Calculated properties

At the HSE level, Os on the Al site in α-aluminium oxide (charge 0, spin 1/2, about C3 symmetry, nucleus: Al with 6 O at 1.84 to 2.03 Å, 2.69 Å from the atom with the most spin) (remark: the isotropic part lacks core polarization) shows a ²⁷Al Fermi contact coupling A$_{iso}$ of -1.95 MHz and a b(²⁷Al) = (A$_∥$ − A$_{iso}$)/2 of 0.76 MHz.